- Cd2HgZnS4 (space group Pm, monoclinic): HSE06 calculated largest energy gap near the Fermi level 1.839 eV, calculated E_LUMO − E_HOMO 1.839 eV
- Ba2LuBiO6 (space group R-3), Ge substituting for Bi, 1 in 4: PBEsol calculated largest energy gap near the Fermi level 1.771 eV, calculated E_LUMO − E_HOMO 0.000 eV
- CaV2O5 (space group Pmmn): DSH (remark: doubtful) calculated largest energy gap near the Fermi level 5.088 eV
- SiSe2 (space group P21/c), I substituting for Se (site 2 of 4), 1 in 16: LDA calculated largest energy gap near the Fermi level 1.054 eV, calculated E_LUMO − E_HOMO 0.000 eV; vs experimental value: undoped SiSe2 (phase not stated): band gap 2.4 eV